{"formula": "amorphous HfO2 on monolayer MoS2", "case": "Hf atom (bonded to 7 O at 2.03 to 2.30 Å; 2.3 Å into the amorphous HfO2 from the interface) in a stack", "xc": "r2SCAN ΔSCF on HSE06+D3(BJ) geometries", "remark": "atoms' shifts narrowly missed their lab check; one small model of the interface; the frozen core made Hf's shifts 21% too large in test molecules", "Hf 4f CLS vs. mean BE inside a-HfO2 [eV]": 0.07}
{"formula": "individual Ti atom on the (111) surface of Ir", "case": "unreacted with the surface", "xc": "RPBE", "remark": "the same calculation in r2SCAN+rVV10 missed its lab check", "energy required to remove the adatom from the surface to vacuum as a free atom [eV]": 6.09}
{"formula": "Ni-Al compound NiAl", "sg": "#221", "case": "isolated [100] wire in vacuum, 1.71 nm in diameter,, 56 atoms per repeat, as Al28Ni28, 300 K, current along the wire", "xc": "r²SCAN", "remark": "not checked against measurements", "ballistic-limit conductance (chemical potential shift Δμ = -0.2 eV) [G₀]": 23.5, "ballistic-limit conductance (chemical potential shift Δμ = -0.1 eV) [G₀]": 23.7, "ballistic-limit conductance (chemical potential shift Δμ = +0.1 eV) [G₀]": 23.9, "ballistic-limit conductance (chemical potential shift Δμ = +0.2 eV) [G₀]": 23.6}
{"formula": "monoclinic (P21/c) Hf0.5Zr0.5O2 with uncompensated vacancies on 1.56% of the O sites", "case": "clamped to the polar phase's (111) plane at -2% biaxial strain, in its own lowest orientation, one quasi-random Hf16Zr16O63 cell", "xc": "r2SCAN+rVV10", "remark": "the monoclinic phase is strongly distorted", "volume per cation [Å^3]": 34.46, "average biaxial film stress σ_f (compressive negative) [GPa]": -2.7}
{"formula": "wurtzite Ga0.75Sc0.25N with La on 4.17% of the cation sites", "case": "stress-free, one quasi-random Ga34Sc12La2N48 cell, single domain", "xc": "GGA-PBEsol", "remark": "the same calculation in r2SCAN+rVV10 missed its lab check", "piezo coefficient d33 [pm/V]": 11.5, "piezo coefficient d31 [pm/V]": -4.6, "piezo coefficient d15 [pm/V]": -4.7, "d33,f (clamped film, along c) [pm/V]": 7.04}
{"formula": "bare Ru(0001)", "case": "surface Ru atom (bonded to 9 Ru, and to Cl and Hf of the adsorbate; 0.1 Å above the adsorbate-free surface's top heavy atom; one of 2 alike) beside the adsorbed product of the step HfCl4 → HfCl3* + Cl*, coverage 0.99 per nm²", "xc": "PBEsol ΔSCF on r2SCAN+rVV10 geometries", "remark": "its lab check passed, but had no case like this; the product may have lower forms", "Ru 3d5/2 binding energy (referenced to the Fermi level, calibrated to one measured line) [eV]": 279.76, "Ru 3d5/2 relative binding energy (substrate line set to zero) [eV]": -0.23}
{"formula": "tungsten silicide (WSi2)", "sg": "#139", "case": "neutral Si vacancy, rich limits set by the pure elements or spontaneous vacancies, ignoring other compounds", "xc": "RPBE on r2SCAN geometries", "remark": "not checked against measurements; may not be converged with the cell's size", "formation energy under W-rich conditions [eV]": 1.35, "formation energy under Si-rich conditions [eV]": 1.80}
{"formula": "HNMe2 adsorbed on α-cristobalite SiO2(101) with 2.4 OSiMe3 and 2.4 OH per nm²", "case": "coverage 0.61 per nm², intact", "xc": "rev-vdW-DF2//r2SCAN+rVV10", "remark": "not checked against measurements; distant slab atoms move, so it may depend on the cell's size; one of several forms of this termination", "adsorption energy E_ads (negative = exothermic) [eV]": -0.65}
{"formula": "the reaction MoOBr* → MoBr* + O* on Mo(321)", "xc": "harmonic transition-state theory on optB88-vdW//rev-vdW-DF2", "remark": "the same calculation in rev-vdW-DF2 missed its lab check on barriers; the barrier may be far too high, as the path may not begin at the reactant's lowest pose", "log10 k_fwd (s⁻¹) at 200 °C": 6.2, "log10 k_fwd (s⁻¹) at 300 °C": 7.4, "log10 k_fwd (s⁻¹) at 400 °C": 8.2, "log10(k_rev/s⁻¹) at 300 °C, per site at unit coverages": 6.1}
{"formula": "methyl-terminated OSG (SiCOH) with Me/Si = 1.0 (Si22C22O33H66 cell)", "case": "one Xe atom", "xc": "r2SCAN on r2SCAN+rVV10 geometries", "remark": "not checked against measurements; the glass is a bond-switching model; in some cells what the saddle joins is unconfirmed, or the barrier is only a lower bound for its path, or one of the path's saddles is unconfirmed, so the barrier may be too low, or a lower path may be missing, or the top is approximate, as no saddle converged", "overall permeation barrier along the optimal minimum-energy path (MEP) through the glass, referenced to the isolated gas species (5-cell median) [eV]": 0.78, "migration barrier from the lowest-energy site to the highest saddle point on the most favorable path through the glass, median across 5 simulation cells [eV]": 0.60}
{"formula": "interstitial H near the interfaces of the Si(110)/SiO2/HfO2 stack", "case": "2.7 Å into the amorphous SiO2 from interface 4, the lower (110) face of Si against SiO2, bonded to 1 O at charge +1, bonded to 1 H at charge -1, Fermi level at the VBM of Si, against H2 molecules", "xc": "HISS", "remark": "one site in one model; the defect moves or rebonds away from this site; not checked against measurements", "E_f (q = 0) [eV]": 1.21, "E_f (q = -1) [eV]": 2.38}
{"formula": "amorphous silicon oxycarbide with 9% C and no H (modelled as Si42C10O64)", "case": "reaction Si-O + H2O → Si-OH + H-O of one molecule with one Si-O bond, at one 1.63 Å bond picked as typical, with the attacked Si bonded to 3 O and 1 C, and the leaving O to 2 Si at an angle of 139° to the bond", "xc": "transition-state theory on r2SCAN+rVV10", "remark": "not checked against measurements; the glass is a bond-switching model; other bonds change too; may be several orders of magnitude too high; the highest of 3 saddles; rough, as the saddle's unstable mode wasn't resolved; no tunnelling or back reaction", "log₁₀ of the pseudo-first-order rate constant per bond in s⁻¹, in equilibrium with gas at 1 bar and 25 °C": -29.4}
{"formula": "the reaction CH3CH2CH2CH3* → CH3CH2CH2CH2* + H* on Ni/Si-terminated NiSi(010) (axes b < a < c)", "xc": "r2SCAN+rVV10//rev-vdW-DF2", "remark": "the same calculation in rev-vdW-DF2 missed its lab check", "activation barrier relative to the adsorbed reactant [eV]": 1.17, "transition-state energy relative to the gas-phase reactant [eV]": 0.72}
{"formula": "amorphous In-Ga-Zn oxide (In:Ga:Zn = 4:1:1)", "case": "O atom (bonded to 2 In and 1 Ga at 1.81 to 2.15 Å), defect-free, quenched sample 2", "xc": "r²SCAN", "remark": "such values missed their lab check; a learned potential made the glass", "nuclear quadrupole coupling constant C_Q of ¹⁷O [MHz]": 5.83, "EFG asymmetry parameter η": 0.74}
{"formula": "InAs", "sg": "F-43m", "case": "Sc on In's site at the coherent twin boundary on (111), a rotation twin, charge 0", "xc": "PBEsol on r2SCAN geometries", "remark": "not checked against measurements", "ΔE_seg (site adjacent to the fault plane, nearest position, negative = segregation favored) [eV]": -0.050}
{"formula": "RhF* → Rh* + F* on I-precovered Rh(111) (4.0 I/nm²)", "case": "1.01 nm² cell", "xc": "r2SCAN+rVV10//rev-vdW-DF2", "remark": "this method puts whole depositions too far uphill; the slab's lower magnetic state isn't used", "reaction energy E_rxn, non-interacting separate adsorbates [eV]": 0.13}